Computed values

Cd1 Pt5 [P4/mmm, tetragonal] | hybrid DFT (HSE06) (remark: without LO-TO splitting) | maximum zone-center phonon frequency (no LO-TO splitting): 188 1/cm
Co1 Mo3 Rh2 [P-6m2, hexagonal] | PET-OMat-S (machine-learned potential) | wavenumber of the lowest-lying optical phonon at the Brillouin zone centre (negative if imaginary): 69.50 1/cm
Ga7 N1 P6 [I-4m2, tetragonal] | PET-OMAD-S (machine-learned potential) | atomic volume: 18.6 Å³ per atom
Al1 Ru7 [Fm-3m, cubic] | DFT-LDA | DOS within ~0.2 eV of E_F: 1.162 states/eV per atom
CoAuCu [P3m1], +3% biaxial strain in the (11-20) plane, other dimensions held | HISS | net magnetic moment μ: 0.68 μ_B/atom
ordered Hg0.6Zn0.4Te [I-4m2, tetragonal], ε_[001] = -2.4%, uniaxial | DFT (PBEsol) | energy relative to the unstrained structure: 1.594 meV atom⁻¹ | uniaxial tensile stress (negative in compression): -0.650 GPa
As1 Mg1 P1 Sn1 [I212121, orthorhombic] | DD-RSH-CAM | theoretical smallest direct gap: 1.668 eV
As1 Cl3 F1 Rb1 [P1, triclinic] | DFT (r2SCAN) (remark: without LO-TO splitting) | maximum zone-center phonon frequency (no LO-TO splitting): 620 1/cm
In3 Sc3 Se8 Zr1 [R-3m, rhombohedral] | HLE16 | theoretical smallest direct gap: 0.342 eV
Ge1 Zn2 [Fm-3m, cubic] | MS-B86bl | E_form: 0.09 eV/atom
Cd2 O6 Sb1 Y1 [R3, rhombohedral] | MACE-MPA-0 (machine-learned potential) | atomic volume: 13.6 Å³ per atom
Al3 As5 B1 Ga1 [R3m, rhombohedral] | DFT (PBEsol) (remark: doubtful: the gap is so narrow that the bands may be inverted) | directionally averaged hole effective mass (harmonic mean): 0.145 m_0